Calculated properties

1. SnHgCu$_{2}$S$_{2}$Te$_{2}$ (Fmm2), gallium incorporated on the mercury sublattice, 1 in every 4 substituted: HSE06 substitution energy -0.28 eV
2. Al$_{7}$InAs$_{8}$ (Pmm2), lead incorporated on the indium sublattice, 1 in every 4 substituted: HSE06 (remark: doubtful: it includes the strain energy of another functional's geometry) substitution energy 1.87 eV
3. Zr$_{3}$O (P6$_{3}$22), hydrogen incorporated on the oxygen sublattice, 1 in every 6 substituted: AM05 (remark: doubtful: it includes the strain energy of another functional's geometry) substitution energy 5.24 eV
4. Zr4AuAs (P4/mcc), Nb substituting for Zr, 1 in 16: r2SCAN substitution energy 0.75 eV